Calculated properties

Calculations on double perovskite Cs2NaLaCl6 with PBEsol yield a lowest zone-centre optic mode frequency (negative when imaginary) of -37.67 cm-1, a mean electronic dielectric constant ε_∞ of 2.797, an orientationally averaged refractive index in the long-wavelength limit of 1.672 and a birefringence n_∥ − n_⊥ relative to the optic axis of 0.000.
When Ni (bcc, Im-3m) is measured, the saturation moment per atom is 0.52 μB (film, grown on GaAs(100), thickness up to 3.5 nm). With PBEsol, we obtain for Ni [Im-3m] a magnetization M of 0.5 μB per atom.
Calculations on tetragonal BaAl4 [I4/mmm] with PET-OMat-S (machine-learned potential) yield a cell volume per atom of 24 Å³ per atom.
With SevenNet-l3i5+D3(BJ) (machine-learned potential), we obtain for monoclinic ordered SnSe1.5S0.5 [Cm] (remark: without LO-TO splitting) a highest phonon wavenumber at q = 0 (without LO–TO splitting) of 278 cm-1.
Calculations on trigonal Ta3Mo3C2N [P3] with SevenNet-l3i5 (machine-learned potential) yield a lowest zone-centre optic mode frequency (negative when imaginary) of 97.19 cm-1.
With r²SCAN, we obtain for trigonal HfWTaC3 [P-3m1] (at 15 GPa) a density of states N(E) averaged over approximately E_F ± 0.4 eV of 0.292 states/eV per atom.
With r²SCAN, we obtain for orthorhombic PdAuIn8 [C222] (remark: doubtful: it includes the strain energy of another functional's geometry) an E_form of -0.2 eV/atom.
Calculations on orthorhombic Ga2Al3P2As3 [Imm2] with revTPSS yield a hole effective mass (harmonic mean over directions) of 0.240 m0.